r2SCAN run on Rb2O2 (rubidium peroxide) [Immm] finished: magnetic moment per atom = 0.0 μB per atom
r2SCAN+rVV10 run on AgHg2InS4 [I-42m] finished: magnetic moment per atom = 0.0 μB per atom
r2SCAN+rVV10 run on A15 Ti3Ir finished: magnetic moment per atom = 0.1 μB per atom
r2SCAN run on RbHf2N3 [I4/mmm] finished: magnetic moment per atom = 0.0 μB per atom
HSE06 run on Ca3Al2P4 [C2/c] finished: magnetic moment per atom = 0.0 μB per atom
r2SCAN+rVV10 run on CuScSeS [P3m1] finished: magnetic moment per atom = 0.0 μB per atom
r2SCAN0 run on Sr26ScO27 [Fm-3m] finished: magnetic moment per atom = 0.0 μB per atom
r2SCAN run on Ba2Cu2ZrSe5 [C2/m] finished: magnetic moment per atom = 0.0 μB per atom
r2SCAN run on YV6Ge6 [P6/mmm] finished: magnetic moment per atom = 0.0 μB per atom
r2SCAN+rVV10 run on Pb23FeSn8Te32 [Cm] finished: magnetic moment per atom = 0.0 μB per atom
r2SCAN run on GdPtZn2 [Cmcm] finished: magnetic moment per atom = 1.8 μB per atom
r2SCAN+rVV10 run on Cu2Cd3Cl8 [C2/m] finished: magnetic moment per atom = 0.0 μB per atom
r2SCAN run on Ni12Pt2Si7 [P-6] finished: magnetic moment per atom = 0.0 μB per atom
r2SCAN+rVV10 run on K2HfSe3 [Cmc21] finished: magnetic moment per atom = 0.0 μB per atom
r2SCAN run on LaMnSbO6 [P312] finished: magnetic moment per atom = 0.0 μB per atom
r2SCAN+rVV10 run on Cu16Mg8PtGe7Te32 [I-42m] finished: magnetic moment per atom = 0.0 μB per atom